Computed values

Ba2SrCaSe4 [Cmmm] by HSE → mean distance from Sr to its 6 nearest neighbours 3.254 Å
ordered Ba0.5Sr0.5O [Pmma], 1/1 SL by r²SCAN → mean distance from Sr to its 6 nearest neighbours 2.665 Å